Calculated properties

With LDA, we obtain for InGaSSe (P3m1, trigonal) (biaxially strained by +1.2% in the (0001) plane) an E_strain of 2.074 meV/atom and a mean in-plane stress σ∥ (positive = tensile) of 1.265 GPa.
With TPSS, we obtain for TiPtNi2Si4 (titanium platinum nickel silicide) (Pm, monoclinic) (at the lattice parameters of ZrPtNi2Si4) a computed E_gap of 0.0 eV.
Calculations on MgZn2O3 (magnesium zinc oxide) (Cmc21, orthorhombic) (biaxially strained by +3% in the (001) plane) with PET-MAD-S 1.6 (machine-learned potential) yield an average volume per atom of 12 Å3/atom.
Calculations on MgGa2SiO6 (P-6m2, hexagonal) (3 GPa) with GW (G0W0 from PBEsol) yield a computed E_gap of 2.2 eV.
With LDA, we obtain for Al3NPSb (Cm, monoclinic) ([100] axis strained uniaxially by +0.5%) a DOS within ~0.2 eV of EF of 0.175 states/eV per atom, an E_strain of 0.219 meV/atom and an applied uniaxial stress (σ > 0 for tension) of 0.748 GPa.
Calculations on ordered Mg0.25Cd0.75O (Pm-3m, cubic) with LDA (remark: doubtful: it includes the strain energy of another functional's geometry) yield a formation energy from the elements of -1.6 eV atom⁻¹.
With SevenNet-l3i5 (machine-learned potential), we obtain for TaSi2C3 (Imm2, orthorhombic) a formation energy from the elements of -0.1 eV atom⁻¹.
With PBEsol, we obtain for a freestanding sheet of GaSBr a conduction band minimum below the vacuum level of 4.9 eV.
Calculations on ordered Mg0.5Zn0.5Te (R3m, rhombohedral) with PBEsol yield a density of 4.675 g/cm3, an average distance from each atom to its closest neighbor of 2.671 Å, a lattice constant a of 4.407 Å, a lattice parameter c of 21.85 Å and an average distance from the Te site to its 4 nearest neighbors of 2.711 Å.
With LDA, we obtain for Ga3PAs2 (P3m1, trigonal) (remark: doubtful: it includes the strain energy of another functional's geometry) a formation energy from the elements of -0.4 eV atom⁻¹.
Experiment gives CeNi5 (CaCu5 type, P6/mmm) at ambient pressure a density of 8.75 g/cm³ (X-ray density from lattice constants). With PBEsol, we obtain for CeNi5 intermetallic (P6/mmm, hexagonal) (initially Imm2, under a pressure of 12 GPa) a density of 9.702 g/cm3, an average distance from each atom to its closest neighbor of 2.418 Å and a shortest Ni–X distance (X any atom) of 2.354 Å.
Calculations on ZrTiGe4O12 (C2, monoclinic) (strained +2.4% in shear between [001] and [010]) with PBE (remark: doubtful) yield a me* of 1.72 m_0.